Simulation summary

crystal & case & theory & Bader charge of Cu (ground state) [e] & Bader charge of Cu (with the core hole, counting its charge) [e] \\
\hline
adsorbate-free Cu(111) & surface Cu atom (bonded to 9 Cu, and to N of the adsorbate; 0.2 Å above the adsorbate-free surface's top heavy atom) beside intact adsorbed pyridine, coverage 1.14 × 10¹⁴ cm⁻² & r²SCAN on r²SCAN+rVV10 geometries & 0.17 & 0.67 \\